monoclinic WIrO4(001) slab in P21/c, No. 14, 7.8 Å film
functional: MACE-MPA-0 (machine-learned potential)
surface energy per unit area: 1.24 J m-2

tetragonal PbB2C2 in I4/mcm, No. 140
functional: DFT-PBEsol
remark: doubtful
Voigt–Reuss–Hill shear modulus: 56.13 GPa
polycrystalline Young's modulus (Hill): 146.2 GPa
second-order elastic constant C11: 304.6 GPa
second-order elastic constant C12: 195.8 GPa
second-order elastic constant C13: 47.59 GPa
second-order elastic constant C33: 119.5 GPa

SnGe in Imm2
functional: DFT-r2SCAN
unit-cell edge length a: 4.333 Å
length of lattice vector b: 4.340 Å
c: 30.68 Å

pyrite PdSe2, Rh substitutional on Pd (Rh_Pd), 1 in 8
functional: WC
remark: doubtful: it includes the strain energy of another functional's geometry
substitutional energy: -0.45 eV